In-Zn-O in the amorphous phase (In:Zn at. ratio 2:1), Zn atom (bonded to 4 O; 2.41 Å from the defect) at interstitial H (charge -1; as a hydroxyl; nearest metals Zn at 2.4 Å, In at 2.5 Å, Zn at 2.6 Å, In at 2.8 Å and In at 3.1 Å) / HSE06 on r2SCAN geometries (remark: such values missed their lab check; a learned potential made the glass; metals trap two of the electrons, and in HSE06 such forms are almost never as stable as charge +1; includes a lasting rearrangement of the glass) / nuclear quadrupole coupling constant C_Q of ⁶⁷Zn 10.7 MHz
isolated Hf adatom on Al(111) / r2SCAN+rVV10 / nearest-neighbour distance to Al at the saddle point for the most facile hop 2.55 Å / saddle-point height over the outermost atom of the clean surface, lowest-energy hopping path 1.87 Å / magnitude of the Hirshfeld atomic spin population N↑ − N↓ of the adatom at the easiest hop's saddle point 0.06 Bohr magnetons
hydroxylated bixbyite In$_{2}$O$_{3}$(111), OH_br density = 3.4 nm⁻² (br = bridging), reaction O-InMe2* + O3 → O-InMe(CH2-OOOH)* (oxidant's insertion; following O-H* + InMe3 → O-InMe2* + CH4; the grafted In is bonded to one O and one OH of the surface), slab model with a 1.78 nm² lateral cell / rev-vdW-DF2//r2SCAN+rVV10 (remark: not checked against measurements) / ΔE$_{ads}$ before reaction (negative if bound) -0.51 eV / ΔE$_{rxn}$ from the separated reactants to the product -2.12 eV / energy of the product at the best site found, relative to the separated reactants -2.18 eV
gaseous WFCl5, name: pentachlorofluorotungsten / binary-encounter-Bethe (BEB) theory on G0W0 levels//ωB97X-D3(BJ) (remark: not checked against measurements) / peak electron-impact TICS 22.3 Å² / incident electron energy at maximum ionization cross section 74 eV
wurtzite aluminum nitride (space group P6$_{3}$mc), Be$_{\mathrm{Al}}$-C$_{\mathrm{N}}$ complex, charge -1, spin 1/2, about C3v symmetry, nucleus: N with 1 Be at 1.77 Å and 3 Al at 1.88 to 1.89 Å, 3.09 Å from the atom with the most spin, mean of 3 alike / hybrid DFT (HSE06) / smallest-magnitude principal value of the ¹⁴N hyperfine tensor 4.18 MHz / ¹⁴N principal hyperfine coupling constant (middle by magnitude) 4.22 MHz / largest-magnitude principal component of the nitrogen-14 hyperfine interaction 9.35 MHz / part of the ¹⁴N hyperfine constant a$_{iso}$ due to core-electron spin polarization -1.50 MHz
sphalerite-structure Al$_{0.75}$Sc$_{0.25}$N:(Mg,Hf) with 2.08 at.% Mg and 2.08 at.% Hf relative to all cations, zero external stress, random alloy modelled by one Al$_{34}$Sc$_{12}$HfMgN$_{48}$ SQS / r2SCAN+rVV10 / unit-cell volume per cation site 22.91 Å3
zinc-blende ZnS (space group F-43m), N on S's site, charge -1 / DFT (r2SCAN) / ⟨q$_{Bader}$⟩ over 4 Zn atoms at 2.0 Å from the defect centre 0.99 e / ⟨q$_{Bader}$⟩ over 11 S atoms at 3.7 Å from the defect centre -0.95 e
the gas-phase dissociative ionization e⁻ + Mn(OH)(acac) → Mn(acac) + OH⁺ + 2 e⁻, acac: acetylacetonato / B2GP-PLYP-D3(BJ)//ωB97X-D3(BJ) (remark: not checked against measurements) / thermodynamic energy threshold E$_{thr}$ at 0 K 17.29 eV
gas-phase dissociative ionization e⁻ + CuCp(NH3) → CuCp⁺ + NH3 + 2 e⁻ / CCSD(T)//ωB97X-D3(BJ) (remark: not checked against measurements) / thermodynamic energy threshold E$_{thr}$ at 0 K 9.21 eV
amorphous In-Zn oxide (In:Zn = 1:2), In atom (bonded to 5 O; 3.79 Å from the defect) at an O vacancy (charge 0; the missing O was bonded to 2 In and 2 Zn; nearest metals In at 1.5 Å, Zn at 1.9 Å, Zn at 2.4 Å, In at 2.5 Å and Zn at 2.9 Å) / LAK on r2SCAN geometries (remark: such values missed their lab check, which had only other elements; a learned potential made the glass; includes a lasting rearrangement of the glass) / ¹¹⁵In NMR quadrupolar coupling parameter C_Q -220 MHz
interstitial W in amorphous Mo$_{2}$C, optimized from starting points in the largest free-volume pockets, avg. over sites / DFT (r2SCAN) (remark: this method missed its lab check; a learned potential made the glass; other atoms move most in some hops; some hops end in hardly any well; single hops understate the barrier to diffusion) / single-hop diffusion barrier, easiest hop 2.40 eV / solution energy at the transition state of the lowest-barrier hop (bulk W reference) 3.80 eV
α-cristobalite SiO2(101) with 4.9 single silanols per nm², reaction O-AlH2(NMe3)* + NH3 → O-AlH(NH2)(NMe3)* + H2 (co-reactant's ligand exchange; following O-H* + AlH3(NMe3) → O-AlH2(NMe3)* + H2; the grafted Al is bonded to one O of the surface), 1.63 nm² cell / transition-state theory on rev-vdW-DF2//r2SCAN+rVV10 (remark: r2SCAN+rVV10 missed its lab check on barriers; a barrierless path may exist) / base-10 logarithm of the forward reaction rate (s⁻¹ per vacant site) for the gaseous reactant at 1 Torr and 100 °C 3.9 / base-10 logarithm of the forward reaction rate (s⁻¹ per vacant site) for the gaseous reactant at 1 Torr and 200 °C 3.3 / base-10 logarithm of the forward reaction rate (s⁻¹ per vacant site) for the gaseous reactant at 1 Torr and 300 °C 2.9 / base-10 logarithm of the forward reaction rate (s⁻¹ per vacant site) for the gaseous reactant at 1 Torr and 400 °C 2.7 / log10(k/s⁻¹) from the adsorbed state at 100 °C 6.3 / log10(k/s⁻¹) from the adsorbed state at 200 °C 7.5
NbSi$_{2}$ (niobium disilicide) (space group P6$_{2}$22), Rh diffusing by the vacancy mechanism, substituting for Si, as a complex with a vacant Si site / RPBE on r2SCAN geometries (remark: the same calculation in r2SCAN missed its lab check) / E$_{a}$ for diffusion at constant c$_{v}$ 0.46 eV
In-Ga-O in the amorphous phase (In:Ga at. ratio 1:5), In atom (with a share of the trapped electrons; neighbours O at 2.07, 2.18, 2.23 and 2.50 Å; nearest metal Ga at 2.60 Å; 3.67 Å from the defect) at interstitial H (charge -1; as a hydroxyl; nearest metals Ga at 2.6 Å, In at 2.7 Å, Ga at 2.8 Å, Ga at 2.9 Å and Ga at 3.2 Å) / r2SCAN ΔSCF (remark: not checked against measurements; a learned potential made the glass; metals trap two of the electrons, and in HSE06 such forms are almost never as stable as charge +1; includes a lasting rearrangement of the glass; without the cell's charged background, about 0.2 eV higher per unit of positive charge) / ΔE$_{B}$(In 3d) with respect to the pristine-film In average -0.38 eV
ordered PbZr$_{0.5}$Ti$_{0.5}$O$_{3}$ (space group R3m), Co$_{\mathrm{Zr}}$ / DFT (r2SCAN) / unpaired electron number in the q = +3 state 0.0 / unpaired electron number in the q = +1 state 2 / unpaired electron number in the q = 0 state 1 / unpaired electron number in the q = -2 state 3 / unpaired electron number in the q = -3 state 2
β-Si$_{3}$N$_{4}$(0001) surface with 6.0 NH$_{2}$ and 6.0 NH groups per nm², C atom (in C12H29N3Ta; bonded to 3 H and C; one of 7 alike) of the adsorbed product of the step N-H* + Ta(NtBu)(NEt2)3 → N-Ta(NtBu)(NEt2)2* + HNEt2, coverage 0.67 × 10¹⁴ cm⁻² / PBEsol ΔSCF on r2SCAN+rVV10 geometries (remark: its lab check passed, but had no case like this; the product may have lower forms) / C 1s binding energy (referenced to the vacuum level of the adsorbate-free surface, calibrated to one measured line) 288.99 eV